Simulation summary

HCO on the DMBD-covered Ru(0001) surface (1.3 DMBD nm⁻²) (1.59 nm² cell, dmbd: 2,3-dimethylbutadiene) was studied in optB88-vdW//rev-vdW-DF2 (remark: the same calculation in rev-vdW-DF2 missed its lab check on clean surfaces; an adsorbed state may be short-lived), where its ΔE_f (vs. CH4(g), H2O(g), H2(g)) equals 1.12 eV.
Cu(P(CH3)3) adsorbed on Al/Cu-terminated η2-CuAl(001) (axes b < c < a) was studied in RPBE//rev-vdW-DF2 (remark: the same calculation in rev-vdW-DF2 missed its lab check), where its formation energy w.r.t. Cu(s) + CH4(g) + PH3(g) + H2(g) equals 1.14 eV.
H interstitial adjacent to the As-terminated GaAs(001)/Al2O3 interface (1.0 Å into the GaAs from interface 2, the lower As-terminated (001) face of GaAs against Al2O3, bonded to 1 As at charge +1, bonded to 1 As at charge -1, Fermi level at the VBM of GaAs, against H2 molecules) was studied in DFT-HSE06 (remark: one site in one model; not checked against measurements), where its formation energy for a defect charge of +1 equals -0.93 eV, its formation energy for a defect charge of 0 equals 0.52 eV and its formation energy for a defect charge of -1 equals 1.07 eV.
Within optB88-vdW//rev-vdW-DF2, Mo(CH3C(O)CHC(CH2)O)(acac) adsorbed on Mo(111) (acac: acetylacetonate) (remark: the same calculation in rev-vdW-DF2 missed its lab check) is found to have a formation energy w.r.t. Mo(s) + CH4(g) + H2O(g) + H2(g) of 5.08 eV.
Ga_Al near the Al2O3/GaN(0001) interface (4.8 Å into the amorphous Al2O3 from interface 1, the Ga face, (0001), of GaN against Al2O3, at a site bonded to 4 O, Fermi level at the VBM of GaN, against α-Ga and fcc Al) was studied in HISS (remark: one site in one model; a hybrid's energy for a metal is a doubtful reference; not checked against measurements), where its formation energy for a defect charge of 0 equals 2.88 eV, its formation energy for a defect charge of -1 equals 7.29 eV and its formation energy for a defect charge of -2 equals 10.75 eV.
Within RPBE//rev-vdW-DF2, CH adsorbed on the mixed aluminum/cobalt-terminated (110) face of CoAl already covered with 4.4 CO species per square nanometer (0.91 nm² surface supercell) (remark: the same calculation in rev-vdW-DF2 missed its lab check on clean surfaces) is found to have a formation energy w.r.t. CH4(g) + H2(g) of 1.55 eV and a ΔE_ads relative to the clean surface (positive = weaker adsorption) of 0.31 eV.
O_i near the a-HfO2/a-InGa3Zn2O8 interface (0.2 Å into the amorphous InGa3Zn2O8 from interface 1, bonded to 1 Hf + 1 O + 1 Zn at charge 0, bonded to 1 Hf + 1 In + 1 Zn at charge -2, Fermi level at the VBM of amorphous InGa3Zn2O8, against O2 molecules) was studied in DFT-HSE06 (remark: one site in one model; includes a wider rearrangement of the stack; the defect moves or rebonds away from this site; not converged with the cell's size; its depth differs with its charge; not checked against measurements), where its formation energy for a defect charge of -2 equals 4.98 eV.
interstitial O near the SiO2/Si0.5Ge0.5(001) interface, with the Si0.5Ge0.5 strained to Si (0.1 Å into the Si0.5Ge0.5 from interface 1, bonded to 2 Si at charge 0, bonded to 2 Si at charge -2, Fermi level at the VBM of Si0.5Ge0.5, against O2 molecules) was studied in HISS (remark: one site in one model; not checked against measurements), where its formation energy for a defect charge of 0 equals -4.21 eV.
V_In near the In0.5Ga0.5As/InP(001) interface, with the In0.5Ga0.5As pseudomorphic (0.8 Å into the InP from interface 1, at a site bonded to 2 As + 2 P, Fermi level at the VBM of In0.5Ga0.5As, against tetragonal In) was studied in DFT-r2SCAN (remark: one site in one model; not checked against measurements), where its formation energy for a defect charge of -2 equals 3.92 eV and its formation energy for a defect charge of -3 equals 4.36 eV.
interstitial hydrogen close to the interface of a-HfO2 on 1L WSe2 (4.0 Å into the amorphous HfO2 from interface 1, bonded to 1 O at charge +1, bonded to 2 Hf at charge -1, Fermi level at the VBM of monolayer WSe2, against H2 molecules) was studied in HISS (remark: one site in one model; not checked against measurements), where its formation energy for a defect charge of +1 equals -0.72 eV and its formation energy for a defect charge of -1 equals 1.76 eV.
CF3C(O)2CHC(CF3)O adsorbed on Ir(100) was studied in r2SCAN+rVV10//rev-vdW-DF2 (remark: the same calculation in rev-vdW-DF2 missed its lab check), where its E_form using H2O, CH4, HF and H2 gases as references equals 8.98 eV.
Within DFT-r2SCAN, O_i near the a-SiO2/a-InGaZnO4 interface (4.7 Å into the amorphous InGaZnO4 from interface 1, bonded to 1 Ga + 1 In + 1 O at charge +2, bonded to 2 Ga + 2 In at charge -2, Fermi level at the VBM of amorphous InGaZnO4, against O2 molecules) (remark: one site in one model; its depth differs with its charge; not checked against measurements) is found to have a formation energy for a defect charge of +2 of 0.68 eV and a formation energy for a defect charge of +1 of 0.81 eV.